Compound & Space group & System & Method & Remark & Result \\
\hline
ZnAl2Se2S2 & P2 & - & HSE06 hybrid DFT & - & calculated band-gap energy 3.42 eV \\
Sc3SiO & Pm-3m & - & DFT (PBEsol) & - & calculated band-gap energy 0.00 eV \\
rhombohedral HfI6Li2 & R-3 & - & rVV10 & - & second-order elastic constant C13 7.87 GPa; second-order elastic constant C33 28.56 GPa; second-order elastic constant C44 7.05 GPa; Hill-averaged Poisson ratio 0.262 \\
rhombohedral AuF6Rb & R-3m & lattice fixed to that of CsAuF6 & PET-MAD-S 1.6 (machine-learned potential) & without LO-TO splitting & maximum zone-center phonon frequency (no LO-TO splitting) 607 cm^-1 \\
Sr2NiCu & R3m & - & r2SCAN meta-GGA & - & second-order elastic constant C33 35.80 GPa; second-order elastic constant C44 5.02 GPa; Hill-averaged Poisson ratio 0.312; longitudinal wave speed c_L in a polycrystal 3.156 km/s; shear sound speed (polycrystalline) 1.649 km/s; Debye temperature from elastic constants 176.9 K \\
rhombohedral As4Ga2In3Sb & R3m & - & optPBE-vdW & - & lowest ω_opt(Γ) (< 0 if imaginary) 27.37 cm^-1 \\
HfPtPd2 & P4/mmm & - & r2SCAN meta-GGA & - & density of states within about 0.2 eV of the Fermi energy 0.153 states/eV per atom; Fermi-surface average of v_F 3.944 10⁵ m/s; G_H 100.4 GPa; Hill-averaged Young's modulus 261.1 GPa; second-order elastic constant C11 320.6 GPa; second-order elastic constant C12 181.1 GPa \\
tetragonal AgIn3P2Se2 & P-4m2 & - & HSE06 hybrid DFT & - & calculated band-gap energy 0.98 eV \\
Mg2NiAu & Fm-3m & on the lattice of Mg2NiCu & SCAN+rVV10 & - & density of states within about 0.2 eV of the Fermi energy 0.395 states/eV per atom; Fermi-surface average of v_F 8.440 10⁵ m/s; maximum local spin moment 0.000 μ_B \\
TiSi4C5 & I-4 & - & vdW-DF3-opt1 & - & average volume per atom 11.0 Å³/atom \\
tetragonal Cu2PbTe4Zn & I-42m & lattice fixed to that of Cu2ZnGeTe4 & DFT (PBEsol) & - & density of states within about 0.2 eV of the Fermi energy 0.266 states/eV per atom \\
rhombohedral AuPt4 & R-3m & - & r2SCAN meta-GGA & - & density of states within about 0.2 eV of the Fermi energy 1.377 states/eV per atom \\
tetragonal NiRh4 & I4/m & at a pressure of 10 GPa & DFT (PBEsol) & - & density of states within about 0.2 eV of the Fermi energy 1.412 states/eV per atom \\
orthorhombic BaGaSnZn2 & Fmm2 & - & optB88-vdW & - & density of states within about 0.4 eV of the Fermi energy 0.338 states/eV per atom \\
rhombohedral V4W & R-3m & - & PET-MAD-S 1.6 (machine-learned potential) & - & average volume per atom 14.1 Å³/atom \\
VBiO5 & C2/c & - & DD-r²SCANH & - & calculated lowest direct band-gap energy E_dir 3.042 eV \\
rhombohedral AuLaNiZn & R3m & - & DFT (PBEsol) & - & density of states within about 0.2 eV of the Fermi energy 0.571 states/eV per atom; Fermi-surface average of v_F 4.673 10⁵ m/s; G_H 30.62 GPa; Hill-averaged Young's modulus 82.57 GPa; second-order elastic constant C11 142.5 GPa; second-order elastic constant C12 73.60 GPa \\
Ti2Ag & I4/mmm & -1.5% uniaxial strain along [001] & HSE06 hybrid DFT & - & lowest ω_opt(Γ) (< 0 if imaginary) 132.9 cm^-1 \\
Mg4Hg2Te3S3 & P1 & - & PET-OMAD-S (machine-learned potential) & - & G_H 13.33 GPa; Hill-averaged Young's modulus 36.34 GPa; largest normal-mode wavenumber at the simulation cell's Brillouin-zone center 348.7 cm^-1; formation energy referenced to the Cc phases of Mg2HgTe3 and Mg2HgS3 42.93 meV atom⁻¹; Hill-averaged Poisson ratio 0.363; longitudinal wave speed c_L in a polycrystal 3.589 km/s \\
tetragonal Al4BaZn3 & P4/mmm & lattice fixed to that of CaZn3Al4 & r2SCAN meta-GGA & - & average nearest-neighbor distance ⟨d_NN⟩ 2.628 Å; mean bond length between the Ba site and its 16 nearest neighbours 3.345 Å \\
monoclinic Br6RhSc & C2 & - & r2SCAN meta-GGA & doubtful: it includes the strain energy of another functional's geometry & formation energy per atom -1.40 eV atom⁻¹ \\
tetragonal CsKMg2Sb2 & P4mm & - & DFT (PBEsol) & - & calculated lowest direct band-gap energy E_dir 1.121 eV \\
trigonal AsSbSr & P3m1 & - & r2SCAN meta-GGA & - & calculated band-gap energy 0.00 eV \\
B2 LaMg & - & - & r2SCAN meta-GGA & without LO-TO splitting & maximum zone-center phonon frequency (no LO-TO splitting) 201 cm^-1 \\